First-principles data

transition state of the gas-phase silylation Ru(CH2CHCH2)2(cod) + Si2H6 → Ru(CH2CHCH2)(SiH3)(cod) + SiH3CH2CHCH2, singlet path; cod: 1,5-cyclooctadiene | ωB97X-D3(BJ) | length of the forming Si–C bond: 1.92 angstrom | Mayer bond index for the forming Si-C bond: 0.99
second intermediate in the aqueous cleavage of the Si-C bond of SiF3-CH2OH (a cluster model of a low-k film, as made or after a plasma) by F⁻, 3 further explicit waters, etchant at 1 mol/L, associative path; at this point: adduct | B3LYP-D4/C-PCM | Si(central)–C(leaving) bond length: 1.928 angstrom | Si-O bond length (entering group): 2.012 angstrom | angle between the newly formed bond and the leaving-group bond: 89 deg
first transition state in the aqueous cleavage of the Si-C bond of SiF3-CH2CH2SiH3 (a cluster model of SiC or SiCO) by HF, 3 further explicit waters, etchant at 1 mol/L, associative path; at this point: Si-F forms and 2 H transfers | B3LYP-D4/C-PCM | Si(central)–C(leaving) bond length: 1.847 angstrom | abs(ν_imag): 178 cm-1 | length of the forming Si–F bond: 2.296 angstrom | angle between the incoming and leaving groups at the reaction center: 83 deg
first transition state in the aqueous cleavage of the Si-C bond of Si(OH)3-CF3 (a cluster model of a low-k film, as made or after a plasma) by F⁻, 3 further explicit waters, etchant at 1 mol/L, associative path; at this point: Si-F forms | B3LYP-D4/C-PCM | Si(central)–C(leaving) bond length: 1.953 angstrom | abs(ν_imag): 164 cm-1 | length of the forming Si–F bond: 2.301 angstrom | angle between the incoming and leaving groups at the reaction center: 180 deg
transition state of the gas-phase reaction HfCp2Cl2 + cyclo[OSiH2OSiH2] → Hf(OSiH2OSiH2(cyclo[CHCHCHCHCH]))CpCl2, singlet path; second reactant: a molecular model of a siloxane ring of two Si; surface modeled: silica | ωB97X-D3(BJ) | length of the forming Si–C bond: 2.14 angstrom | Mayer bond index for the forming Si-C bond: 0.59
the gas-phase ligand exchange Si(CH3)2(OCH3)2 + Al(CH3)3 → Si(CH3)3(OCH3) + Al(CH3O)(CH3)2 | ωB97X-D3(BJ) | length of the newly formed Si–C bond in the first product: 1.86 angstrom | first-product Mayer bond order for the newly created Si–C bond: 1.15 | partial atomic charge (Hirshfeld) on Si in product 1: 0.43 e | new Al–O bond length in the second product: 1.70 angstrom | Al–O Mayer bond order in the second product (new bond): 1.14 | charge on the aluminum centre in the second product by Hirshfeld partitioning: 0.62 e
vapor-phase ligand metathesis of SiH(CH2CH3)2(CH3) with Zn(C2H5)2 giving SiH(CH2CH3)3 and Zn(C2H5)(CH3) | ωB97X-D3(BJ) | internuclear separation of the reacting Si–C bond in the first reactant: 1.87 angstrom | first-reactant Mayer bond order for the Si–C bond that undergoes reaction: 1.13 | Hirshfeld charge q_Si in reactant 1: 0.35 e | length of the reacting Zn–C bond in the second reactant: 1.96 angstrom | second-reactant Mayer bond order for the Zn–C bond that undergoes reaction: 0.97 | q(Zn) (Hirshfeld, second reactant): 0.48 e
gas-phase reaction SiH(CH3)(NH2)2 + NH3 → SiH(NH2)3 + CH4 | ωB97X-D3(BJ) | internuclear separation of the reacting Si–C bond in the first reactant: 1.87 angstrom | first-reactant Mayer bond order for the Si–C bond that undergoes reaction: 1.10 | Hirshfeld charge q_Si in reactant 1: 0.41 e | length of the reacting H–N bond in the second reactant: 1.01 angstrom | second-reactant Mayer bond order for the H–N bond that undergoes reaction: 1.00
first transition state in the aqueous cleavage of the Si-C bond of Si(OH)3-CH3 (a cluster model of a low-k organosilicate) by F⁻, 2 further explicit waters, etchant at 1 mol/L, associative path; at this point: Si-F forms | B3LYP-D4/C-PCM | Si(central)–C(leaving) bond length: 1.861 angstrom | abs(ν_imag): 153 cm-1 | length of the forming Si–F bond: 2.193 angstrom | angle between the incoming and leaving groups at the reaction center: 84 deg
gas-phase protolysis Si(CH3)3(N(CH3)2) + CH3C(O)OH → Si(CH3)2(N(CH3)2)(OC(CH3)(O)) + CH4 | ωB97X-D3(BJ) | internuclear separation of the reacting Si–C bond in the first reactant: 1.87 angstrom | first-reactant Mayer bond order for the Si–C bond that undergoes reaction: 1.13 | Hirshfeld charge q_Si in reactant 1: 0.41 e | length of the reacting H–O bond in the second reactant: 0.97 angstrom | second-reactant Mayer bond order for the H–O bond that undergoes reaction: 0.95
the first transition state in the aqueous oxidation of the Si-C bond of Si(OSiH3)2(OH)-CH3 (a cluster model of a low-k organosilicate) by HO2⁻, 3 further explicit waters, etchant at 1 mol/L, multistep oxidation; at this point: Si-O forms | B3LYP-D4/C-PCM | Si(central)–C(leaving) bond length: 1.851 angstrom | abs(ν_imag): 111 cm-1 | length of the forming Si–O bond: 2.449 angstrom | angle between the incoming and leaving groups at the reaction center: 81 deg